First-principles data

In experiments on S (Fddd), the band gap is 2.65 eV (direct).
Q: What does DSH give for S in No. 154?
A: The computed widest gap near the Fermi level is 3.565 eV and the computed gap between filled and empty levels is 3.565 eV.